Simulation summary

With optB88-vdW//rev-vdW-DF2, we obtain for the elementary step CH3NH* → CH3* + NH* on CoAl(110) with mixed Al/Co termination (remark: the same calculation in rev-vdW-DF2 missed its lab check) an Ea from the adsorbed reactant of 1.31 eV. With scalar-relativistic Hartree-Fock, we obtain for a free pair of neutral strontium and hafnium atoms (lowest electronic state found, relative to the separate atoms) (remark: not checked against measurements) an interatomic potential at 0.35 Å of 9278.1 eV, an interatomic potential at 0.4 Å of 6353.5 eV, an interatomic potential at 0.45 Å of 4483.9 eV, an interatomic potential at 0.5 Å of 3206.3 eV, an interatomic potential at 0.6 Å of 1674.6 eV and an interatomic potential at 0.7 Å of 946.4 eV.